Calculations on MnNi6Sn (P-6m2, #187) with r²SCAN yield a per-atom electron population of the occupied Sn(5p) states of 3.2 and a centre of gravity of the occupied Sn 5p states with respect to the Fermi energy of -4.70 eV.
With r²SCAN, we obtain for La2MnRh3P4 (P-4m2, #115) a mean Bader basin volume V_Bader of La of 19.9 Å^3, a mean Bader basin volume V_Bader of Mn of 12.3 Å^3, a mean Bader basin volume V_Bader of Rh of 17.3 Å^3 and a mean Bader basin volume V_Bader of P of 17.2 Å^3.